At the mBEEF level, V₆CoPd in Pm3̄ (remark: doubtful: it includes the strain energy of another functional's geometry) shows an alloy formation enthalpy from the Pm3̄n parent compounds V₃Co and V₃Pd of 16.14 meV/atom.